Re5RuAl7 in P4/nmm / GGA-PBEsol / smallest principal plasma frequency: 0.22 eV / ωp (maximum over directions): 1.64 eV / ωp,a: 1.64 eV / b-axis plasma energy ħω_p: 1.64 eV / c-axis plasma frequency: 0.22 eV / root mean square Fermi velocity: 2.84 10⁵ m/s